Simulation summary

Task: estimate the MACE-MPA-0 (machine-learned potential) result for a neutral sulfur antisite on the selenium site (S_{Se}) in Pb4SSeTe2 in #6 (32-atom cell, chemical potentials of the pure elements).
Answer: E_f 0.1 eV